First-principles data

We ran ωB97M-V/SMD//B3LYP-D4 on the second transition state in the aqueous oxidation of the Si-Sn bond of SiF3-SnH3 (a cluster model of SiGeSn) by HO2⁻ (3 further explicit waters, etchant at 1 mol/L, multistep oxidation; at this point: Si-Sn breaks) and found that its Si–Sn(leaving group) Wiberg bond index is 0.28, its IAO atomic charge at the Si centre is 2.00 e and its partial charge on the leaving tin from intrinsic atomic orbital analysis is -0.11 e. When the first saddle point on the reaction path for Si–Sn bond rupture by HF in water-solvated Si(OH)<sub>3</sub>-SnH<sub>3</sub> (cluster model for SiGeSn) (3 further explicit waters, etchant at 1 mol/L, associative path; at this point: Si-F forms and H transfer) is calculated with ωB97M-V/SMD//B3LYP-D4, the Si–Sn(leaving group) Wiberg bond index is 0.87, the IAO atomic charge at the Si centre is 1.51 e, the partial charge on the leaving tin from intrinsic atomic orbital analysis is 0.39 e and the WBI(Si–F, forming) is 0.21.